DFT results

trivalent Si center back-bonded to two N atoms and one O atom near the Si(001)/Si₄O₅N₂ interface (4.1 Å into the amorphous Si4O5N2 from interface 1, total charge 0, reaction: Si-H + HF → Si-F + H2) was studied in r2SCAN+rVV10 (remark: one path at one site in one model; an end point may not be fully relaxed; the products have a lower arrangement; not checked against measurements), where its E_final − [E(isolated neutral passivated site) + E(HF, gas)] equals -1.38 eV.
Within RPBE, a Si dangling bond back-bonded to two O atoms and one Si atom near the SiO₂/Si₀.₇₅Ge₀.₂₅(110) interface (Si₀.₇₅Ge₀.₂₅ strained to Si) (1.4 Å into the amorphous SiO2 from interface 1, total charge 0, reaction: Si-H + HF → Si-F + H2) (remark: one path at one site in one model; the products have a lower arrangement; not checked against measurements) is found to have an E_final − [E(isolated neutral passivated site) + E(HF, gas)] of -0.25 eV.
a Si dangling bond (backed by two C and one N) near the interface of nitrided SiO2 on 4H-SiC(11-20) (0.6 Å into the 4H-SiC from interface 1, total charge 0, reaction: Si-H + HF → Si-F + H2) was studied in HISS (remark: one path at one site in one model; an end point may not be fully relaxed; the products have a lower arrangement; not checked against measurements), where its E_final − [E(isolated neutral passivated site) + E(HF, gas)] equals -0.40 eV.
Within r2SCAN+rVV10, a Ga dangling bond back-bonded to three N atoms near the interface of SiO₂ on the polar faces of GaN (0.7 Å into the GaN from interface 1, the Ga face, (0001), of GaN against SiO2, total charge 0, reaction: Ga-H + HF → Ga-F + H2) (remark: one path at one site in one model; the H2 is bound to the site; an end point may not be fully relaxed; the path dips below its end; not checked against measurements) is found to have an E_final − [E(isolated neutral passivated site) + E(HF, gas)] of -1.04 eV.
trivalent Si center back-bonded to two N atoms and one O atom near the Si(001)/Si₂N₂O interface (3.5 Å into the amorphous Si2N2O from interface 1, total charge 0, reaction: Si-H + HF → Si-F + H2) was studied in HISS (remark: one path at one site in one model; the products have a lower arrangement; not checked against measurements), where its E_final − [E(isolated neutral passivated site) + E(HF, gas)] equals -0.38 eV.
a Si dangling bond (back-bonded to two Ge and one Si) near the HfO₂/SiO₂/Si₀.₇₅Ge₀.₂₅(001) interface with Si₀.₇₅Ge₀.₂₅ strained to Si (0.6 Å into the Si0.75Ge0.25 from interface 4, the lower (001) face of Si0.75Ge0.25 against SiO2, total charge 0, reaction: Si-H + HF → Si-F + H2) was studied in r2SCAN+rVV10 (remark: one path at one site in one model; the products have a lower arrangement; not checked against measurements), where its E_final − [E(isolated neutral passivated site) + E(HF, gas)] equals -0.57 eV.
a Ga dangling bond (backed by three N) near the interface of Al2O3 on Al0.25Ga0.75N(0001) (0.9 Å into the Al0.25Ga0.75N from interface 1, the Ga face, (0001), of Al0.25Ga0.75N against Al2O3, total charge 0, reaction: Ga-H + HF → Ga-F + H2) was studied in RPBE (remark: one path at one site in one model; an end point may not be fully relaxed; the products have a lower arrangement; not checked against measurements), where its E_final − [E(isolated neutral passivated site) + E(HF, gas)] equals 0.66 eV.
Within HISS, a Ga DB (As_2O back-bonded) near Al₂O₃/GaAs(001) with Ga termination (0.8 Å into the GaAs from interface 1, the upper cation-terminated (001) face of GaAs against Al2O3, total charge 0, reaction: Ga-H + HF → Ga-F + H2) (remark: one path at one site in one model; the products have a lower arrangement; not checked against measurements) is found to have an E_final − [E(isolated neutral passivated site) + E(HF, gas)] of -0.40 eV.